Br-Si(100)(2×1) with one Si-Br bond on each dimer atom, one impact of a neutral 25 eV Br atom, 0° incidence (along the normal), aimed 0.1 Å from the top Si atom, passing an Br 2.1 Å above the top at 0.77 Å and an Si at the top at 0.10 Å, slab temperature 0 K, at the time the force on the projectile peaks
functional: r2SCAN+rVV10 on r2SCAN geometries
remark: not checked against measurements; one trajectory, not a mean
E_pot relative to the resting slab plus the isolated projectile: 10.05 eV

surface-fluorinated monoclinic HfO2(-111) (F areal density 18.3 nm⁻²), one impact of a neutral 75 eV Ar atom, θ_in = 0°, aimed 0.1 Å from the topmost atom, here F, along a line 0.08 Å from F 1.8 Å above the top and 0.69 Å from Hf in the top level, surface at 0 K, at peak projectile force
functional: PBEsol on r2SCAN geometries
remark: not checked against measurements; one trajectory, not a mean
E_pot relative to the resting slab plus the isolated projectile: 31.25 eV